Computed values

Compound, Space group, Case, Method, Remark, Result
amorphous In-Ga-O with In:Ga = 1:5, -, "Ga atom (bonded to 4 O; 2.67 Å from the defect) at interstitial H (charge -1; as H on metal; nearest metals Ga at 1.6 Å, Ga at 1.7 Å, Ga at 2.7 Å, Ga at 3.1 Å and Ga at 3.1 Å)", DFT (r2SCAN), "not checked against measurements; a learned potential made the glass; usually not the lowest form at this charge; without the cell's charged background, about 0.2 eV higher per unit of positive charge; with the core hole its sign may differ", initial-state Ga 1s core-level shift (CLS) from the mean Ga binding energy in the defect-free film 0.11 eV; defect-induced initial-state shift in the Ga 1s binding energy of the same atom -0.04 eV
reaction Al(EtCp)Cl2* → Al(EtCp)Cl* + Cl* on Al-terminated Ni2Al3(10-11), -, -, rev-vdW-DF2, this method missed its lab check, forward activation barrier from the adsorbed reactant 0.22 eV; TS energy vs. gas-phase reactant -2.29 eV
the gas-phase addition MoOCl4 + HF → Mo(OH)Cl4F, -, -, transition-state theory with Eckart tunneling on ωB97M-V//ωB97X-D3(BJ), not checked against measurements; may be far slower at low pressure, log10(k∞/cm³ molecule⁻¹ s⁻¹) at 100 °C -29.1; log10(k∞/cm³ molecule⁻¹ s⁻¹) at 200 °C -25.8; log10(k∞/cm³ molecule⁻¹ s⁻¹) at 300 °C -23.5; log10(k∞/cm³ molecule⁻¹ s⁻¹) at 400 °C -22.0
amorphous In-Zn-O with In:Zn = 1:5, -, "O atom (bonded to 1 In and 3 Zn; 2.97 Å from the defect) at an O vacancy holding two H (charge +2; as one H on metal and a hydroxyl; the missing O was bonded to 4 Zn; nearest metals Zn at 1.9 Å, Zn at 2.0 Å, Zn at 2.2 Å, Zn at 2.4 Å and Zn at 2.7 Å)", LAK on r2SCAN geometries, "such values missed their lab check; a learned potential made the glass; the sign means little, as η is near 1", ¹⁷O quadrupole coupling C_Q (eQV_zz/h) 2.21 MHz
orthorhombic zirconium disilicide, Cmcm, "gallium diffusion by exchange with a vacancy, on Si's site, paired with a Si vacancy, axes c < a < b", RPBE on r2SCAN geometries, not checked against measurements; activation energies built on it missed their lab check, "migration energy in the (010) plane 1.13 eV; upper bound on the 3D migration barrier 1.76 eV; highest transition-state energy among the impurity hops, referenced to the ground-state impurity–vacancy complex 0.78 eV"
trigonal Cu2Al3, P-3m1, "free-standing (11-20) slab, 1.23 nm thick,, at 300 K, for charge transport in the [0001] direction in a slab of 6 atomic planes", DFT (r2SCAN), not checked against measurements, ballistic-limit G/W (chemical potential shift Δμ = -0.2 eV) 8.00 G₀/nm; ballistic-limit G/W (chemical potential shift Δμ = -0.1 eV) 8.29 G₀/nm; ballistic-limit G/W (chemical potential shift Δμ = +0.1 eV) 8.01 G₀/nm; ballistic-limit G/W (chemical potential shift Δμ = +0.2 eV) 8.11 G₀/nm
4H-silicon carbide, -, "complex formed by a silicon antisite on the carbon site and boron incorporated on the carbon sublattice, 4H polytype, charge 0, spin 1/2, on the quasi-cubic site of C and the quasi-cubic site of C, about C1 symmetry, nucleus: Si with 4 Si at 2.16 to 2.20 Å, part of the defect, 2.95 Å from the atom with the most spin", hybrid DFT (HSE06), the isotropic part lacks core polarization, eigenvalue of A(²⁹Si) closest to zero -10.4 MHz; intermediate-magnitude principal value of the ²⁹Si hyperfine tensor -12.6 MHz; ²⁹Si HF tensor principal value Aii (largest in magnitude) -103 MHz
aqueous oxidation of the Ge-H bond of GeH2(GeH3)-H (a cluster model of germanium) by peracetic acid with HF, -, "3 additional explicit water molecules, 1 M preassociated etchant, single-step oxidation", ωB97M-V/SMD//B3LYP-D4, "this method missed its lab check; the change with temperature is unreliable; B3LYP-D4 and ωB97M-V disagree, so the saddle may be misplaced; probably too high, as this functional overestimates saddles with a long O-O bond; ωB97M-V's barriers for Ge and SiGe are far above those from measured etch rates", ΔG‡ at 80 °C (maximum rise in G from the reactants or any prior minimum) 140.1 kJ mol⁻¹; lg(k/s⁻¹) per bond from Eyring theory at 80 °C and c(preassociated etchant) = 1 mol/L -7.9
the aqueous cleavage of the Si-O bond of Si(OSiH3)(OH)F-OSiH3 (a cluster model of SiO2) by HF with HCl, -, "3 further explicit waters, etchant at 1 mol/L, its parts already together, associative path", PBE0-D3(BJ)/SMD//B3LYP-D4, this method missed its lab check, "relative Gibbs energy of the pre-reactive complex (25 °C, separated reactants as zero) 17.1 kJ mol⁻¹; Gibbs free energy difference ΔG at 25 °C of transition state 1 (Si-F formation accompanied by H transfer) with respect to the sum of the isolated reactants 56.2 kJ mol⁻¹; Gibbs free energy of the first intermediate (adduct) relative to the separated reactants at 25 °C 45.6 kJ mol⁻¹; ΔG(separated reactants → adduct Int2) at 25 °C 38.6 kJ mol⁻¹; Gibbs free energy of TS3 (Si-O bond cleavage) relative to the separated reactants at 25 °C 45.1 kJ mol⁻¹; G(product complex) − G(separated reactants) at 25 °C 13.8 kJ mol⁻¹"
monoclinic HfO2, P21/c, "Y on Hf's site next to interstitial Li, charge -1, spin 1/2, about C1 symmetry, nucleus: Hf with 7 O at 2.05 to 2.26 Å, 5.62 Å from the atom with the most spin", r2SCAN on HSE06 geometries, "hardly checked against measurements for such a metal; this charge is never the stable one; the orbital term is left out, and may be large; the isotropic part lacks core polarization", ¹⁷⁷Hf Fermi contact hyperfine interaction 15.8 MHz; ¹⁷⁷Hf anisotropic hyperfine parameter b (A∥ = a + 2b) -0.44 MHz
the reaction COH* → OH* + C* on Si/Ti-terminated Ti5Si3(0001), -, -, optB88-vdW//rev-vdW-DF2, not checked against measurements; the program warned about an electronic state; an adsorbed atom has sunk below the surface, reaction energy with each species adsorbed separately -4.67 eV
aluminum nitride, -, "complex formed by a nitrogen vacancy defect and yttrium incorporated on the aluminum sublattice, charge 0, spin 1/2, about Cs symmetry, nucleus: Al with 3 N at 1.86 to 1.93 Å, 2.98 Å from the atom with the most spin, mean of 2 alike", PBEsol on HSE06 geometries, "the sign means little, as η is near 1", ²⁷Al nuclear quadrupole coupling constant (NQCC) -5.71 MHz